DFT results

According to r²SCAN, CeNiSn2 (space group Cmcm) has an E_f of -0.6 eV atom⁻¹.
According to r²SCAN, the magnesium nickel rhodium antimonide MgNiRhSb (space group F-43m) has a C11 of 158 GPa, a C12 of 137 GPa and a C44 of 71.2 GPa.
According to r2SCAN+rVV10, the sodium copper uranium telluride NaCuUTe3 (space group Cmcm) has a mean Bader basin volume V_Bader of Na of 10.7 Å3, a mean Bader basin volume V_Bader of Cu of 16.0 Å3, a mean Bader basin volume V_Bader of U of 22.2 Å3 and a mean Bader basin volume V_Bader of Te of 41.8 Å3.
According to r²SCAN, Eu2Co2GeC (space group Immm) has an average Bader charge of Eu of 1.33 e, an average Bader charge of Co of -0.29 e, an average Bader charge of Ge of -0.73 e and an average Bader charge of C of -1.35 e.